First-principles data

Task: estimate the r2SCAN+rVV10 result for monoclinic Ba<sub>2</sub>GeSe<sub>4</sub> [P2<sub>1</sub>/m].
Answer: formation energy -1.60 eV/atom

Task: estimate the r2SCAN+rVV10 result for Sc2MgHf [Pmm2].
Answer: formation energy 0.10 eV/atom